First-principles data

Formula	Symmetry	Case	Theory	Remark	Result
alpha-quartz SiO2	P3221	pair made of Zr substituting for Si and Cu at an interstitial site, charge 0, spin 1/2, about C1 symmetry, nucleus: Zr with 4 O at 1.93 to 2.00 Å and 1 Cu at 2.61 Å, part of the defect, 2.61 Å from the atom with the most spin	PBEsol on HSE06 geometries	hardly checked against measurements for such a metal; this charge is never the stable one; the isotropic part lacks core polarization	anisotropic component (A∥ − A_iso)/2 of the ⁹¹Zr hyperfine tensor -10.2 MHz
the reaction SiH2Cl2* → SiHCl2* + H* on Co/Si-terminated CoSi(100) precovered with 1.3 iPr-amd per nm²	-	1.56 nm² cell, iPr-amd: N,N'-diisopropylacetamidinate	harmonic transition-state theory on optB88-vdW//rev-vdW-DF2	the same calculation in rev-vdW-DF2 missed its lab check on clean surfaces' barriers; it may split as it lands	log10 k_fwd (s⁻¹) at 200 °C 10.8; log10 k_fwd (s⁻¹) at 300 °C 11.3; log10 k_fwd (s⁻¹) at 400 °C 11.6
3C-SiC	-	Mn substituting for Si, 3C polytype, charge -2, spin 5/2, about Td symmetry, nucleus: C with 4 Si at 1.87 to 1.90 Å, 4.78 Å from the atom with the most spin, mean of 12 alike	hybrid DFT (HSE06)	-	isotropic HFCC for ¹³C 2.49 MHz; axial component b of the carbon-13 hyperfine tensor (A∥ = a + 2b) 0.28 MHz; Voronoi atomic spin population ρ 0.008 electrons; local s-channel spin population (PAW-sphere projection) 0.002 electrons; PAW-sphere p spin population of the atom 0.004 electrons
TiN(111) with NH adsorbed at 100% of the lattice positions that the next N atoms would occupy	-	Cl atom (bonded to Al; accepting 2 H bonds from N; one of 3 alike) of intact adsorbed AlCl3, coverage 1.08 per nm²	r2SCAN+rVV10	an idealized termination; a bond of the surface opens	r(Cl-Al) 2.17 Å; shortest H-bond length H···A (accepted from N) 2.32 Å; z − z(top heavy atom of the adsorbate-free surface) 2.8 Å
gas-phase dissociative electron attachment e⁻ + LaCl3(NMe3) → LaCl2(NMe3)⁻ + Cl	-	-	ωB97M-V//ωB97X-D3(BJ)	not checked against measurements; a ground state's spin is unsure	thermochemical threshold Eth(0 K) 5.16 eV
Ru	P63/mmc	interstitial C paired with W substituting for Ru, 96-site supercell	PBEsol on rescaled r2SCAN geometries	not checked against measurements; may not be converged with the k-mesh; only an order of magnitude, with no vibrational entropy	log₁₀ Keq for the pairing reaction X + Y ⇌ XY at 100 °C (dilute limit, concentrations normalized per host atom) 2.6; log₁₀ Keq for the pairing reaction X + Y ⇌ XY at 400 °C (dilute limit, concentrations normalized per host atom) 1.9
ZB GaAs	-	pair made of C substituting for As and a vacancy on the As sublattice, net spin 1 μB at charge -1 and 0 μB at charge -2	DFT (r2SCAN)	one charge is never the lowest (negative U); the pair isn't bound at some charges; this method missed its lab check	(-/2-) CTL above the VBM 0.93 eV; (-/2-) CTL below the CBM 0.03 eV
GaN(0001) partially Cl-terminated, 3 Cl to every 4 top-layer Ga	-	one impact of a neutral 35 eV Ar atom, incident along the normal, aimed at a point 0.1 Å from the highest atom, which is Cl, on a line that passes 0.13 Å from Cl 2.1 Å above the top and 0.40 Å from Ga at the top, slab at 0 K, at the moment of the greatest force on the projectile	PBEsol on r2SCAN geometries	not checked against measurements; one trajectory, not a mean	potential energy relative to the slab at rest and the projectile at infinity 17.56 eV
CoCl2(10-14) with an extra CoCl2 formula unit	-	added Co atom (originally bonded to 4 Cl) carrying 2 acac (the surface has 2 Cl fewer), 1.49 nm² cell	r2SCAN+rVV10	-	Bader net atomic charge (NAC) of Co 1.37 e; net Bader charge of all ligands -1.31 e; outward displacement of the Co atom 0.62 Å; bond length from the Co atom to its nearest bonded surface atom 2.33 Å; no. of Co-surface bonds left 1
β-phase Si3N4 (0001) surface with areal densities of 6.0 NH2/nm² and 6.0 NH/nm²	-	band of the scissor of CH2 bonded to C and N (mixed with the antisymmetric deformation of CH3 bonded to C; the higher in wavenumber of 2 such; one mode per cell) at the reacting site before the step N-Hf(NH2)(NEtMe)2* + NH3 → N-Hf(NH2)2(NEtMe)* + HNEtMe (earlier: Hf(NEtMe)4 binds at N-H and loses NEtMe as HNEtMe, then NH3 replaces the grafted group's NEtMe with NH2, releasing HNEtMe), 1.5 nm² cell	DFT-PBEsol	such values missed their lab check in r2SCAN+rVV10	harmonic frequency 1438 1/cm
an extra Ru atom in amorphous AlN	-	mean over cells' lowest sites	r2SCAN+rVV10 on r2SCAN geometries	not checked against measurements; a learned potential made the glass	(2+/+) CTL above the VBM 0.51 eV
bare Cu(100)	-	Si atom (in SiH3; bonded to 3 H, and to 4 Cu of the surface; one of 2 alike) of reacted Si2H6 (split into 2 × SiH3 (on Cu)), coverage 0.99 per nm²	r2SCAN on r2SCAN+rVV10 geometries	other products may be lower	net Bader charge of the silicon atom in the ground state 1.63 e; q_Bader(Si) with the core hole (hole charge included) 0.61 e; increase in the adsorbate's Bader electron population with the core hole (an overestimate of the charge transfer) 1.06
amorphous In-Ga-Zn-O (In:Ga:Zn = 2:1:3)	-	Zn atom (bonded to 4 O at 1.92 to 2.32 Å), defect-free, quenched sample 6	HSE06 on r2SCAN geometries	such values missed their lab check; a learned potential made the glass	C_Q(⁶⁷Zn) 33.8 MHz
amorphous In-Ga-Zn-O (In:Ga:Zn = 1:1:2)	-	O atom (bonded to 2 In, 1 Ga and 1 Zn; 3.38 Å from the defect) at an O vacancy (charge +2; the missing O was bonded to 2 In and 2 Zn; nearest metals Zn at 1.8 Å, In at 2.3 Å, In at 2.3 Å, Zn at 2.8 Å and Ga at 3.3 Å)	HSE06 on r2SCAN geometries	such values missed their lab check; a learned potential made the glass	oxygen-17 quadrupolar coupling C_Q -2.32 MHz
hexagonal La2O3	-	Ge substituting for La, net spin 0 μB at charge -1 and 1 μB at charge -2	DD-r2SCAN	one charge is never the lowest (negative U); one vibration describes it poorly; the host also self-traps holes; such values missed their lab check	photoluminescence linewidth at 0 K for recombination of a valence-band hole with the defect in charge state -2 0.41 eV
amorphous Sc2O3	-	one Ar atom, at one cell's bottleneck, in a ring of 4 Sc and 4 O atoms, centred 1.71 Å from the nearest atom of the undisturbed glass, closest contact Ar to O 2.35 Å	r2SCAN+rVV10	not checked against measurements; a learned potential made the glass; bonds of the glass change; a lower path may be missing	ETS − E_gas for permeation (TS: highest point of the easiest path through the glass, gas: free-gas reference state) 4.84 eV; migration barrier from the lowest-energy site to the highest saddle point on the most favorable path through the glass 2.55 eV; permeation-barrier zero-point correction ΔE_ZPE 0.04 eV